At the GGA-PBEsol level, a neutral Cu vacancy in PdCuZnAl (P4mm) (32-atom cell) shows a density of states within about 0.4 eV of the Fermi level of 0.285 states/eV per atom.

At the r2SCAN+SOC level, a neutral Zr vacancy (17-fold site) in Zr5Si3N (P-31m) (54-atom cell) shows a density of states within about 0.4 eV of the Fermi level of 0.421 states/eV per atom.

At the r²SCAN level, Al substituting for B in La2Pd6B (R-3m) (1 in 4) shows a density of states within about 0.4 eV of the Fermi level of 0.318 states/eV per atom.

At the r²SCAN level, Sc7Ga3N2 (#65) shows a density of states within about 0.4 eV of the Fermi level of 0.438 states/eV per atom.

At the MS-B86bl level, Ba substituting for Sr in SrPt3P (C2/m) (1 in 6) (remark: doubtful: the cells may differ in a second way, such as a distortion that only some of them made, so their differences needn't come from the stated change) shows a density of states within about 0.4 eV of the Fermi level of 0.352 states/eV per atom.

According to DFT-LDA, a neutral C_{i} center in Y2PtGa8 (#123) (44-atom cell) has a density of states within about 0.4 eV of the Fermi level of 0.341 states/eV per atom.

At the HSE level, PdZn7 (#225) shows a density of states within about 0.4 eV of the Fermi level of 0.213 states/eV per atom.

According to HSE, a neutral V_{Ni} center in Ni2Cu7 (#162) (27-atom cell) has a density of states within about 0.4 eV of the Fermi level of 0.305 states/eV per atom.

At the r2SCAN+SOC level, a Ga_{Si} center in Cu7Si (#225) (1 in 4) shows a density of states within about 0.4 eV of the Fermi level of 0.271 states/eV per atom.

At the r²SCAN level, an Al_{Co} center (11-fold site) in CuCo2Ge2 (#13) (1 in 12) shows a density of states within about 0.4 eV of the Fermi level of 0.455 states/eV per atom, a spin polarisation near the Fermi level of -5.14 %, a net spin moment of the cell of 4.144 μB and a largest spin moment on one atom of 0.881 μB.

According to HSE, a C_{N} center in V3PtN (#221) (1 in 7) has a density of states within about 0.4 eV of the Fermi level of 0.618 states/eV per atom.

At the r²SCAN level, an I_{Se} center in Sc5PSe4 (#87) (1 in 12) shows a density of states within about 0.4 eV of the Fermi level of 0.484 states/eV per atom.

According to HISS, U2Ir2Sn (#127) has a density of states within about 0.4 eV of the Fermi level of 0.437 states/eV per atom, a spin polarisation near the Fermi level of 11.18 % and a largest spin moment on one atom of 1.934 μB.

According to r2SCAN+rVV10, Ta3B2 (#127) has a density of states within about 0.4 eV of the Fermi level of 0.257 states/eV per atom.

According to HSE, HfZr3MoC5 (R3m) has a density of states within about 0.4 eV of the Fermi level of 0.161 states/eV per atom.

At the vdW-DF2 level, FeRuP2 (#5) shows a density of states within about 0.4 eV of the Fermi level of 0.788 states/eV per atom.